DFT results

Q: What does HSE06 ΔSCF on r2SCAN+rVV10 geometries give for a surface Hf atom (bonded to 6 O, and to Cl of the adsorbate; 1.4 Å below the adsorbate-free surface's top heavy atom; one of 4 alike) beside reacted WCl6 (split into Cl5W (on Hf and O) and Cl (on Hf)) on bare m-HfO2(-111) surface (coverage 0.76 per nm²) (remark: its lab check passed, but had no case like this; other products may be lower; less sure for a transition metal in a compound)?
A: The Hf 4f7/2 BE shift from the substrate signal is -0.02 eV.